- BiInNa₂I₆ (R3, rhombohedral), +1% biaxial strain in the (0001) plane: B3PW91 calculated direct band gap 2.718 eV
- Cs2TcF6 (P-3m1): r²SCAN reflectivity at 589 nm 6.377 %, refractive index at a wavelength of 589 nm 1.676, extinction coefficient κ (λ = 589 nm) 0.000, refractive index at a wavelength of 193 nm 1.620, extinction coefficient κ (λ = 193 nm) 0.025
- tetragonal CoPd$_4$Ni$_2$Fe (P4mm): MACE-MPA-0 (machine-learned potential) average volume per atom 13.5 Å^3/atom
- Ti2Rh2Co2ZnAl (Fmm2): r²SCAN DOS within ~0.4 eV of E$_F$ 0.583 states/eV per atom, relative energy vs. the P$\bar{4}$m2 ordering with 100% heteroatomic pairs 61.61 meV per atom